formula	symmetry	case	functional	remark	result
β-Si3N4 (0001) surface without adsorbates	-	Si atom (bonded to 4 Cl, and to N of the surface) of intact adsorbed SiCl4, adsorption density 0.67 nm⁻²	r2SCAN on r2SCAN+rVV10 geometries	the surface is metastable, as it has a lower form; at best metastable, as a reacted form is lower; less sure, as electrons probably drifted into a level that the hole pulls down	Bader atomic charge q(Si) in the core-hole final state, hole charge counted 2.08 e; change in adsorbate Bader electron population from the ground state to the core-hole state (overestimates electron transfer) 0.65
alpha-quartz SiO2	P3221	Ge on Si's site next to interstitial H, charge +1	r2SCAN	-	Q_Si (Bader, single atom at r = 3.1 Å from the defect centre) 3.25 e; Q_O (Bader, single atom at r = 3.2 Å from the defect centre) -1.62 e; Q_O (Bader, single atom at r = 3.3 Å from the defect centre) -1.63 e; ⟨q_Bader⟩ over 2 O atoms at 3.4 Å from the defect centre -1.63 e; Q_Si (Bader, single atom at r = 3.4 Å from the defect centre) 3.26 e; Q_O (Bader, single atom at r = 3.7 Å from the defect centre) -1.63 e
Si(100)-(2×1), with one Cl on each dimer atom	-	surface Si atom (bonded to Cl and 2 Si, and to Cl of the adsorbate; 1.6 Å below the adsorbate-free surface's top heavy atom) beside reacted Cl2 (split into 2 × Cl (on Si)), coverage 0.85 per nm²	r2SCAN on r2SCAN+rVV10 geometries	other products may be lower	ground-state Bader charge of Si 1.33 e; Bader atomic charge q(Si) in the core-hole final state, hole charge counted 0.41 e
pristine NiSi(010) in the Pnma setting with b as the smallest lattice parameter	-	surface Si atom (bonded to 4 Ni and Si, and to Mo of the adsorbate; 0.2 Å below the adsorbate-free surface's top heavy atom) beside reacted MoCl5 (split into Cl4Mo (on Ni and Si) and Cl (on Si)), adsorption density 0.89 nm⁻²	r2SCAN on r2SCAN+rVV10 geometries	the thin slab distorts; the surface is metastable, as it has a lower form; other products may be lower	ground-state Bader charge of Si 0.36 e; Bader atomic charge q(Si) in the core-hole final state, hole charge counted -0.55 e